NSSb (P21/c)
functional: HSE06+D3(BJ)
remark: doubtful
electron effective mass: 0.62 m_e

SbSeTe (C2/m)
functional: HSE06
electron effective mass: 0.23 m_e

Hg2MgTe3 (Cc)
functional: PBEsol+D3(BJ)
electron effective mass: 0.04 m_e

Br2Cl4Cs2Te (I4/mmm)
functional: OFR2
electron effective mass: 0.67 m_e

CoCs2FSe2 (P-3m1)
functional: r2SCAN
remark: doubtful: a label or description may not fit the structure that was computed
electron effective mass: 0.78 m_e

In3Al2P3Sb2 (Cm)
functional: r2SCAN+rVV10+SOC
electron effective mass: 0.10 m_e

AgSSrTe2Y (Cmcm)
functional: r2SCAN+D3(BJ)
electron effective mass: 0.50 m_e

ZnIn2S4 (P-42m)
functional: HSE06
electron effective mass: 0.21 m_e